DFT results

PET-OMat-S (machine-learned potential) gives Ta5Nb3C2N2 in Pm a V/N of 13.9 Å3/atom.

PET-MAD-S 1.6 (machine-learned potential) gives the (111) surface of W in Im-3m (14.6 Å film) a surface energy σ of 4.00 J/m². Experimentally, W (Im-3m) has a mean surface energy of 2.8 J/m² (solid-vapor surface).

GGA-PBE gives Zr4MoC5 in R-3m an average DOS within approximately ±0.4 eV of the Fermi level of 0.256 states/eV per atom.

GGA-PBE gives a film with its surfaces parallel to the (010) planes of Pt2GeSi (≈12-Å-thick layer with the outermost Ge substituted by Sn, indices in the ordered crystal's lattice basis) an average DOS within approximately ±0.2 eV of the Fermi level of 0.437 states/eV per atom.

GGA-PBE predicts that a V_Pt[0] center in PtPdSi in F-43m (24-atom cell, μi = μi(pure element)) has an E_form of 1.98 eV.

GGA-PBE predicts that HfTaC2 in R-3m has an average DOS within approximately ±0.2 eV of the Fermi level of 0.265 states/eV per atom and a ⟨vF⟩ of 7.776 10⁵ m/s.

GGA-PBEsol predicts that the (100) face of Ga3AsSb2 in I-4m2 (4.2-Å-thick slab) has a surface energy σ of 0.49 J/m².

GGA-PBEsol predicts that WMoSi4 in Cmmm (remark: doubtful: it includes the strain energy of another functional's geometry) has a formation energy of -0.52 eV/atom.